1. YAgSeTe (space group R-3m): GGA-PBEsol formation energy -1.05 eV/atom
2. Ta3NbSe8 (space group R-3m): DFT-LDA formation energy -0.82 eV/atom
3. HgGaAlTeS2Se (space group No. 1): r2SCAN+D3(BJ) (remark: doubtful: it includes the strain energy of another functional's geometry) formation energy -0.71 eV/atom
4. LiSn (space group No. 10): GGA-PBEsol formation energy -0.38 eV/atom [expt.: LiSn (ζ): formation enthalpy = -70.2 kJ/mol]
5. W2MnSe4Te2 (space group No. 156): r2SCAN meta-GGA (remark: not the ground state; doubtful: it includes the strain energy of another functional's geometry) formation energy -0.43 eV/atom
6. Si3CSn2 (space group No. 44): SCAN (remark: doubtful: it includes the strain energy of another functional's geometry) formation energy 0.53 eV/atom
7. Sr2MnO2F2 (space group No. 139): BLYP (remark: not the ground state; doubtful: it includes the strain energy of another functional's geometry) formation energy -3.00 eV/atom
8. Y6PO12 (space group No. 148): DFT-LDA formation energy -3.52 eV/atom
9. Rh3AuAl4 (space group No. 123): DFT-LDA (remark: doubtful: it includes the strain energy of another functional's geometry) formation energy -0.90 eV/atom
10. BaAg2SiTe3Se (space group No. 8): r2SCAN meta-GGA formation energy -0.70 eV/atom
11. Ta6SeS (space group Pm-3): r2SCAN meta-GGA formation energy 0.03 eV/atom
12. Ta2W2CN3 (space group Pm): LAK (remark: doubtful: it includes the strain energy of another functional's geometry) formation energy -0.67 eV/atom
13. HfTiWSn (space group No. 99): GGA-PBEsol formation energy -0.24 eV/atom
14. RuRh2Pt (space group No. 119): TM formation energy 0.00 eV/atom
15. Cu2ZnSnSe3Te (space group No. 8): TM (remark: doubtful: it includes the strain energy of another functional's geometry) formation energy -0.25 eV/atom
16. ScHf3C2S2 (space group No. 156): r2SCAN meta-GGA formation energy -1.55 eV/atom
17. Ca6Al2C (space group No. 12): MACE-MPA-0 (machine-learned potential) formation energy -0.02 eV/atom
18. MoVRuC (space group No. 164): MACE-MPA-0 (machine-learned potential) formation energy -0.22 eV/atom
19. TiIrSi (space group No. 189): GGA-PBEsol formation energy -1.01 eV/atom
20. Ta4Nb3V (space group No. 123): r2SCAN+rVV10 (remark: doubtful: it includes the strain energy of another functional's geometry) formation energy 0.02 eV/atom
21. Mn2CrSn (space group No. 216): GGA-PBEsol (remark: doubtful) formation energy 0.18 eV/atom
22. ZrWIr6 (space group No. 187): r2SCAN meta-GGA formation energy -0.58 eV/atom
23. LaCuN (space group No. 131): BEEF-vdW formation energy -0.60 eV/atom
24. Pd5Zn (space group No. 65): GGA-PBEsol formation energy -0.23 eV/atom